First-principles data

Calculations on Zr2Si on Si(111), with segregated As with r2SCAN with HSE06 band edges (remark: this method failed its lab check) yield a Schottky barrier Φn of 0.28 eV and a Schottky barrier Φp of 0.84 eV.
With r2SCAN+rVV10 with dielectric-dependent hybrid r2SCAN band edges, we obtain for InGaAs2(100) (P-4m2) [zincblende (110)] covered by AlAs(110) (F-43m), lattice match 3 (remark: this method missed its lab check) a ΔEv (AlAs relative to InGaAs2) of -0.84 eV and a ΔEc (AlAs relative to InGaAs2) of 0.81 eV.
With r2SCAN+rVV10, we obtain for Cr2AlC(10-10) (P6_3/mmc) with a BaNb7O9(001) (P4/mmm) overlayer a work of separation W_sep of 1.07 J m⁻², a smallest cross-interface atomic separation of 1.81 Å and a ΔΦ (BaNb7O9 relative to Cr2AlC) of -1.36 eV.
Calculations on β-Al0.25Ga1.75O3/β-Al1.25Ga0.75O3 on β-Al1.25Ga0.75O3(−201) with a dielectric-dependent hybrid + SOC yield a ΔEc (β-Al1.25Ga0.75O3 relative to β-Al0.25Ga1.75O3) of 0.915 eV, a computed Eg(β-Al0.25Ga1.75O3) of 5.501 eV and a computed Eg(β-Al1.25Ga0.75O3) of 6.704 eV.
With r2SCAN+rVV10, we obtain for CoSi(100) (P2_13) with a PdSb2(100) (Pa-3) overlayer a work of separation W_sep of 1.89 J m⁻², a smallest cross-interface atomic separation of 2.38 Å and a ΔΦ (PdSb2 relative to CoSi) of 0.27 eV.
With r2SCAN+rVV10 with HSE06 band edges, we obtain for HgCdTe2(100) (P-4m2) [zincblende (110)] covered by PrScO3(100) (Pnma) (remark: 4f levels left out) a ΔEv (PrScO3 relative to HgCdTe2) of -2.34 eV and a ΔEc (PrScO3 relative to HgCdTe2) of 3.29 eV.
Calculations on aluminum occupying the silicon site at the interface of GaP grown on (001)-oriented silicon (impurity sheet density 0.84×10¹⁴ cm⁻²) with r2SCAN meta-GGA yield a solute segregation energy ΔE_seg referenced to a bulk-like site in Si of -1.00 eV.
Calculations on GeTe(100) (Fm-3m) covered by SnO(001) (P4/nmm) with r2SCAN+rVV10 with HSE06 band edges yield a ΔEv (SnO relative to GeTe) of -0.21 eV and a ΔEc (SnO relative to GeTe) of -0.25 eV.